PBEsol run on Al6As3SbP2 (space group #8), (010)-oriented surface, thickness t = 12.1 Å finished: average nearest-neighbour interatomic distance = 2.409 Å, film thickness t from the outermost nuclear positions = 10.67 Å, smallest interatomic separation = 2.331 Å
PBEsol run on Ag (space group Fm-3m), (001) surface, 8.1 Å film finished: average nearest-neighbour interatomic distance = 2.842 Å, film thickness t from the outermost nuclear positions = 6.028 Å, smallest interatomic separation = 2.842 Å
PBEsol run on InScN2 (space group #123), (110)-oriented surface, thickness t = 6.8 Å finished: average nearest-neighbour interatomic distance = 2.226 Å, film thickness t from the outermost nuclear positions = 4.619 Å, smallest interatomic separation = 2.172 Å
PBE+D3(BJ) run on GaInS2 (space group #164), isolated sheet, 1-layer-thick film finished: average nearest-neighbour interatomic distance = 2.448 Å, out-of-plane distance between the outermost atoms = 4.951 Å, lattice parameter along the a axis = 3.725 Å
PBE run on Ru (ruthenium metal), (0001)-oriented surface, thickness t = 12.9 Å finished: average nearest-neighbour interatomic distance = 2.614 Å, film thickness t from the outermost nuclear positions = 10.60 Å, smallest interatomic separation = 2.592 Å
PBEsol run on Zn2CdMgO4 (space group #38), (010)-oriented surface, thickness t = 7.8 Å finished: average nearest-neighbour interatomic distance = 1.908 Å, film thickness t from the outermost nuclear positions = 6.932 Å, smallest interatomic separation = 1.866 Å
PBE run on VWMoSi6 (space group Fmm2), (100) surface, 6.8 Å film finished: average nearest-neighbour interatomic distance = 2.538 Å, film thickness t from the outermost nuclear positions = 4.597 Å, smallest interatomic separation = 2.507 Å
PBEsol run on Ag2Cu2Al (space group R3m), (11-20) surface, 7.0 Å film finished: average nearest-neighbour interatomic distance = 2.530 Å, film thickness t from the outermost nuclear positions = 5.841 Å, smallest interatomic separation = 2.381 Å
PBEsol run on NiCo2Si6 (space group #139), (100)-oriented surface, thickness t = 3.8 Å (remark: doubtful: the cell's symmetry or starting geometry may have kept it from a lower structure) finished: average nearest-neighbour interatomic distance = 2.274 Å, film thickness t from the outermost nuclear positions = 2.036 Å, smallest interatomic separation = 2.256 Å
PBEsol run on Cd3Mg2Te5 (space group #160), (11-20)-oriented surface, thickness t = 9.2 Å finished: average nearest-neighbour interatomic distance = 2.757 Å, film thickness t from the outermost nuclear positions = 7.402 Å, smallest interatomic separation = 2.741 Å
PBEsol run on Pb2W (space group #180), (0001)-oriented surface, thickness t = 7.6 Å finished: average nearest-neighbour interatomic distance = 2.874 Å, film thickness t from the outermost nuclear positions = 5.515 Å, smallest interatomic separation = 2.712 Å
PBEsol run on ZnBi (space group Pbca), (001) surface, 4.1 Å film finished: average nearest-neighbour interatomic distance = 2.595 Å, film thickness t from the outermost nuclear positions = 2.351 Å, smallest interatomic separation = 2.537 Å
LDA run on Al2CuCo (space group #65), (010)-oriented surface, thickness t = 14.0 Å finished: average nearest-neighbour interatomic distance = 2.384 Å, film thickness t from the outermost nuclear positions = 12.71 Å, smallest interatomic separation = 2.316 Å
PBEsol run on Ti (titanium) (space group #191), (11-20)-oriented surface, thickness t = 9.0 Å finished: average nearest-neighbour interatomic distance = 2.628 Å, film thickness t from the outermost nuclear positions = 6.654 Å, smallest interatomic separation = 2.545 Å
r2SCAN run on B11 AgZr (space group #129), (110)-oriented surface, thickness t = 7.3 Å finished: average nearest-neighbour interatomic distance = 2.868 Å, film thickness t from the outermost nuclear positions = 4.999 Å, smallest interatomic separation = 2.825 Å
PBE run on PtRu2GaAl2 (space group Cmmm), (100) surface, 10.6 Å film finished: average nearest-neighbour interatomic distance = 2.591 Å, film thickness t from the outermost nuclear positions = 8.869 Å, smallest interatomic separation = 2.571 Å